- InGaZnO₄ with an amorphous structure, O atom (bonded to 3 In and 1 Zn; 3.52 Å from the defect) at an O vacancy (charge +2; the missing O was bonded to 1 In and 2 Ga; nearest metals Ga at 1.9 Å, Ga at 2.2 Å, In at 2.3 Å, Zn at 2.8 Å and Zn at 2.9 Å): DFT-r2SCAN (remark: such values missed their lab check; a learned potential made the glass; the sign means little, as η is near 1) quadrupole coupling C_Q of ¹⁷O -2.60 MHz, field-gradient asymmetry η 0.91